Simulation summary

According to r2SCAN meta-GGA, the substitutional-interstitial Ag-H pair (Ag on the Cu site) in Cu (Fm-3m) (cell with 108 lattice sites, defect–defect distance 4.00 Å, 1 bridging host atom, H 6-fold coordinated to Cu) has a shortest H-Cu distance of 1.80 Å.